## VOF3 (space group Cmc2_1), freestanding sheet, 2 layers
r²SCAN+D3(BJ) results
cleavage energy Ecl: 0.30 J/m^2

## Ti2PS2 (space group R-3m), freestanding sheet, 2 layers
rVV10 results
cleavage energy Ecl: 0.49 J/m^2

## TiCl2 (space group R3m), sheet, 2 layers
rVV10 results
cleavage energy Ecl: 0.35 J/m^2

## InAlS3 (space group Cmc2_1), freestanding sheet, 3 layers
PET-OMat-S+D3(BJ) (machine-learned potential) results
cleavage energy Ecl: 0.32 J/m^2